NH* on CsCl-structured RuSi(110), Ru/Si-terminated, precovered with 14.4 Si nm⁻² (lateral cell area: 0.97 nm²) was studied in RPBE//rev-vdW-DF2 (remark: the same calculation in rev-vdW-DF2 missed its lab check on clean surfaces), where its formation energy (against NH3(g) and H2(g)) equals -0.19 eV and its change in adsorption energy from the clean surface (positive if weaker) equals -0.68 eV.

interstitial H near the interface of amorphous HfO2 on monolayer WS2 (0.4 Å into the monolayer WS2 from interface 1, bonded to 1 O at charge +1, bonded to 1 Hf at charge -1, Fermi level at the VBM of monolayer WS2, against H2 molecules) was studied in HISS (remark: one site in one model; not checked against measurements), where its formation energy (charge +1) equals -2.26 eV and its formation energy (charge 0) equals 1.98 eV.

fluorine incorporated in place of oxygen in an amorphous InGaZnO4 network quenched at 270 kelvin per picosecond (O site, d(O–Zn) = 1.87, 1.98 Å and d(O–In) = 2.08, 2.22 Å in the defect-free cell, EF = E_CBM, chemical potentials from ½F2 and ½O2) was studied in HSE06 (relaxed in HSE06) (remark: a learned potential made the glass; not checked against measurements; one site in one model), where its formation energy (charge +1) equals -1.15 eV.

CH2CHCHC adsorbed on Co(0001) was studied in RPBE//rev-vdW-DF2 (remark: the same calculation in rev-vdW-DF2 missed its lab check), where its formation energy (against CH4(g) and H2(g)) equals 5.47 eV.

Within RPBE//rev-vdW-DF2, NH2 adsorbed on the Mo(110) surface precovered with 6.2 × 10^14 I atoms/cm² (lateral cell area: 1.12 nm²) (remark: the same calculation in rev-vdW-DF2 missed its lab check on clean surfaces) is found to have a formation energy (against NH3(g) and H2(g)) of -0.17 eV and a change in adsorption energy from the clean surface (positive if weaker) of 0.56 eV.

an O vacancy near the interface of amorphous Al2O3 on monolayer MoS2 (3.8 Å into the amorphous Al2O3 from interface 2, at a site bonded to 3 Al, Fermi level at the VBM of monolayer MoS2, against O2 molecules) was studied in r2SCAN+rVV10 (remark: one site in one model; not checked against measurements), where its formation energy (charge 0) equals 6.81 eV.

CH3CHI* on PhEt-covered Ru(0001) (1.3 PhEt nm⁻²) (1.59 nm² cell, PhEt: ethylbenzene) was studied in rev-vdW-DF2 (remark: this method missed its lab check on clean surfaces; an adsorbed state may be short-lived), where its formation energy (against CH4(g), HI(g) and H2(g)) equals 1.96 eV.

a SiH3 adsorbate on Si-terminated NbSi2(10-12) bearing 5.2 I atoms nm⁻² (lateral cell area: 1.53 nm²) was studied in optB88-vdW//rev-vdW-DF2 (remark: the same calculation in rev-vdW-DF2 missed its lab check on clean surfaces; the layer rearranges into a higher form than its reference, and a lower one may exist; an adsorbed state may be short-lived), where its formation energy (against SiH4(g) and H2(g)) equals -0.67 eV and its change in adsorption energy from the clean surface (positive if weaker) equals 0.18 eV.

Within r2SCAN+rVV10//rev-vdW-DF2, the Ir(CF3C(O)CC(CF3)O) adsorbate on the Ir(100) slab (remark: the same calculation in rev-vdW-DF2 missed its lab check) is found to have a formation energy (against Ir(s), H2O(g), CH4(g), HF(g) and H2(g)) of 9.47 eV.

Al(C2H5)Cl(ads) on RuAl(110) with Al/Ru termination was studied in optB88-vdW//rev-vdW-DF2 (remark: the same calculation in rev-vdW-DF2 missed its lab check), where its formation energy (against Al(s), CH4(g), HCl(g) and H2(g)) equals -1.76 eV.

Within r²SCAN, interstitial C near the interface of Al2O3 on 4H-SiC(0001) (3.6 Å into the 4H-SiC from interface 2, the C face, (000-1), of 4H-SiC against Al2O3, bonded to 1 C + 3 Si at charge +2, bonded to 1 C + 3 Si at charge -2, Fermi level at the VBM of 4H-SiC, against graphite) (remark: one site in one model; not checked against measurements) is found to have a formation energy (charge +2) of 2.17 eV and a formation energy (charge -1) of 5.06 eV.

adsorbed SiHN(C(CH3)(NCH3))(CH3) on the Co/Si-terminated (110) surface of CoSi2 was studied in RPBE//rev-vdW-DF2 (remark: the same calculation in rev-vdW-DF2 missed its lab check), where its formation energy (against CH4(g), NH3(g), SiH4(g) and H2(g)) equals 4.94 eV.

the SiH3SiHSiH3 adsorbate on the Si termination of NiSi2(111) with an existing PF3 adlayer (1.7 PF3 nm⁻²) (lateral cell area: 1.15 nm²) was studied in rev-vdW-DF2 (remark: this method missed its lab check on clean surfaces; an adsorbed state may be short-lived), where its formation energy (against SiH4(g) and H2(g)) equals -1.02 eV and its change in adsorption energy from the clean surface (positive if weaker) equals -0.16 eV.

C2H5 adsorbed on Al-terminated Al3Ti(110) precovered with 10.7 C per nm² (1.4 nm² cell) was studied in optB88-vdW//rev-vdW-DF2 (remark: the same calculation in rev-vdW-DF2 missed its lab check on clean surfaces; the surface itself rearranges; the layer rearranges into a lower form than its reference; the layer has a lower arrangement that the search missed; may include a further rebuilding of the surface), where its formation energy (against CH4(g) and H2(g)) equals 0.13 eV and its change in adsorption energy from the clean surface (positive if weaker) equals -0.99 eV.

Within optB88-vdW//rev-vdW-DF2, CH2CC on Al-terminated D0₂₃-ZrAl3(110) (remark: the same calculation in rev-vdW-DF2 missed its lab check) is found to have a formation energy (against CH4(g) and H2(g)) of 3.84 eV.

Within HSE06, one added water molecule (whole or as two hydroxyls) in amorphous In-Ga-Zn oxide (In:Ga:Zn = 2:1:2) (at a site beside a void where it rests at charge 0 as two hydroxyls, with O bonded to Ga at 1.85 Å, Zn at 1.97 Å, and O bonded to Zn at 2.01 Å, In at 2.13 Å, Fermi level at the conduction band minimum, against water vapour) (remark: a learned potential made the glass; not checked against measurements, and a related check on crystals missed; without dispersion; one site in one model) is found to have a formation energy (charge 0) of -0.81 eV.